Simulation summary

reaction MoF* → Mo* + F* on Mo(110) precovered with 10.7 F per nm², 1.12 nm² surface supercell | r2SCAN+rVV10//rev-vdW-DF2 (remark: the same calculation in rev-vdW-DF2 missed its lab check on clean surfaces' barriers; the layer rearranges into a higher form than its reference, and a lower one may exist; the layer has a lower arrangement that the search missed; the saddle has no imaginary mode on a rigid slab) | forward activation barrier from the adsorbed reactant 0.41 eV | reverse activation barrier from the separately adsorbed products 0.19 eV
CH2N* -> HCN* + H* on δ-Ni2Si(100) with Ni termination, in the b < a < c setting | rev-vdW-DF2 (remark: this method missed its lab check) | forward activation barrier from the adsorbed reactant 0.72 eV
elementary step CpH* → (Cp)* + H* on the Si termination of CoSi2(111) | RPBE//rev-vdW-DF2 (remark: the reactant is unbound in this method, so this means little) | forward activation barrier from the adsorbed reactant 0.71 eV
breakdown of SiHCH3 already adsorbed on ruthenium (0001) into CH3* and SiH* | optB88-vdW//rev-vdW-DF2 (remark: the same calculation in rev-vdW-DF2 missed its lab check; a bond is so stretched that an adsorbate may be little more than its pieces; the barrier may be far too high, as the path may not begin at the reactant's lowest pose) | forward activation barrier from the adsorbed reactant 1.09 eV
O-transfer step from adsorbed WO3 to the W(110) surface, WO3* → WO2* + O* | RPBE//rev-vdW-DF2 | forward activation barrier from the adsorbed reactant 0.95 eV | ETS relative to the gas-phase reactant -3.89 eV
reaction Cu(acac)2* → Cu(CH3C(O)CHC(CH2)O)(acac)* + H* on Al-terminated θ-CuAl2(001) precovered with 15.9 Al per nm², 1.83 nm² cell, acac: acetylacetonate | optB88-vdW//rev-vdW-DF2 (remark: the same calculation in rev-vdW-DF2 missed its lab check on clean surfaces' barriers; a bond is so stretched that an adsorbate may be little more than its pieces; an adsorbed state may be short-lived; it may split as it lands) | forward activation barrier from the adsorbed reactant 1.29 eV
fragmentation of the adsorbed aluminum amidinate Al(Me-amd)(C2H5)2 into adsorbed Al(Me-amd)(C2H5) and adsorbed C2H5 on NiAl(110) terminated by a plane of aluminum and nickel atoms, Me-amd: N,N'-dimethylacetamidinate | RPBE//rev-vdW-DF2 (remark: the reactant is unbound in this method, so this means little) | forward activation barrier from the adsorbed reactant 0.29 eV
H-transfer step from adsorbed Ir(CH2CHCHCH2) to the Ir(111) surface, Ir(CH2CHCHCH2)* → Ir(CH2CHCCH2)* + H* | r2SCAN+rVV10//rev-vdW-DF2 (remark: the same calculation in rev-vdW-DF2 missed its lab check) | forward activation barrier from the adsorbed reactant 0.79 eV